Simulation summary

Compound  Space group  Case  Functional  Remark  Result
TiPd2Te4Se2  P3m1, No. 156  -  DFT (LDA)  -  mean density of states in a window of roughly ±0.2 eV centred on E_F 0.528 states/eV per atom
In2CuSn  C2/m  at 1 GPa  PBEsol+D3(BJ)  -  mean density of states in a window of roughly ±0.2 eV centred on E_F 0.377 states/eV per atom; mean magnitude of the group velocity on the Fermi surface 11.43 10⁵ m/s
B31 NiSi  -  -  DFT (LDA)  -  mean density of states in a window of roughly ±0.2 eV centred on E_F 0.260 states/eV per atom
ordered TiSi0.5Ge0.5  Pmmm, No. 47  (001)-plane biaxial strain: -1.5%  DFT-PBE  -  mean density of states in a window of roughly ±0.2 eV centred on E_F 0.590 states/eV per atom
RbN2  I4/mmm, No. 139  (100)-plane biaxial strain: +1.5%  DFT (LDA)  -  mean density of states in a window of roughly ±0.2 eV centred on E_F 0.580 states/eV per atom; mean magnitude of the group velocity on the Fermi surface 3.700 10⁵ m/s; E(ε) − E(0) 1.477 meV atom⁻¹; ⟨σ_∥⟩ (tension positive) 0.790 GPa
Li4CoZnIn2  R3m, No. 160  -  DFT (r2SCAN)  -  mean density of states in a window of roughly ±0.2 eV centred on E_F 0.426 states/eV per atom
Ag3Sn  I4/mmm  -  DFT-PBEsol  doubtful  mean density of states in a window of roughly ±0.2 eV centred on E_F 0.244 states/eV per atom; mean magnitude of the group velocity on the Fermi surface 9.808 10⁵ m/s
LaCrGe3  P63/mmc  no spin  PW91  -  mean density of states in a window of roughly ±0.2 eV centred on E_F 0.725 states/eV per atom
LaRhGe3  I4mm, No. 107  (110)-plane biaxial strain: +1.2%  DFT (r2SCAN)  -  mean density of states in a window of roughly ±0.2 eV centred on E_F 0.305 states/eV per atom; E(ε) − E(0) 3.147 meV atom⁻¹; ⟨σ_∥⟩ (tension positive) 2.135 GPa
CoAl4  R-3m  -  LAK  -  mean density of states in a window of roughly ±0.2 eV centred on E_F 0.365 states/eV per atom; spin polarization P close to the Fermi level -19.97 %; maximum local spin moment 1.366 μB
PbGe  P6_3mc, No. 186  -  DFT-PBE  -  mean density of states in a window of roughly ±0.2 eV centred on E_F 0.179 states/eV per atom; mean magnitude of the group velocity on the Fermi surface 3.959 10⁵ m/s
HfVRe  Imma, No. 74  ε_[100] = +1%, uniaxial  DFT-PBEsol  -  mean density of states in a window of roughly ±0.2 eV centred on E_F 0.510 states/eV per atom; E(ε) − E(0) 0.999 meV atom⁻¹; applied uniaxial stress (σ > 0 for tension) 2.094 GPa